DFT results

single Mo adatom on the Co(0001) surface alloy with 25 at.% Ta in the outermost layer by r2SCAN+rVV10 (remark: this method missed its lab check on metal adatoms; the added element's arrangement is assumed) -> adsorption energy relative to the free atom (negative = bound) -4.393 eV
a single W adatom on bare Si(100), with buckled dimers (p(2×2)) by r2SCAN+rVV10 (remark: this method missed its lab check on metal adatoms; it lies within the top layers, so is no ordinary adatom) -> adsorption energy relative to the free atom (negative = bound) -5.857 eV
Ru/W(110) (single adatom, 3% biaxial tensile strain) by r2SCAN+rVV10 (remark: this method missed its lab check on metal adatoms) -> adsorption energy relative to the free atom (negative = bound) -6.751 eV
one adsorbed Mg atom on an Mo(110) substrate by RPBE (remark: the same calculation in r2SCAN+rVV10 missed its lab check on metal adatoms) -> adsorption energy relative to the free atom (negative = bound) -1.680 eV
one adsorbed Pt atom on an Pd(111) substrate by DFT-PBEsol (remark: the same calculation in r2SCAN+rVV10 missed its lab check on metal adatoms) -> adsorption energy relative to the free atom (negative = bound) -4.662 eV
a single W adatom on Cu(100) under 1.5% of biaxial compression by RPBE (remark: the same calculation in r2SCAN+rVV10 missed its lab check on metal adatoms; functionals disagree on its spin) -> adsorption energy relative to the free atom (negative = bound) -2.969 eV
a single Cu adatom on Ru(0001) with Zr in a quarter of its top layer by DFT-PBEsol (remark: the same calculation in r2SCAN+rVV10 missed its lab check on metal adatoms; the added element's arrangement is assumed) -> adsorption energy relative to the free atom (negative = bound) -3.955 eV
a single Ru adatom on Ta(110) with Ga in a quarter of its top layer by DFT-PBEsol (remark: the same calculation in r2SCAN+rVV10 missed its lab check on metal adatoms; the added element's arrangement is assumed) -> adsorption energy relative to the free atom (negative = bound) -7.553 eV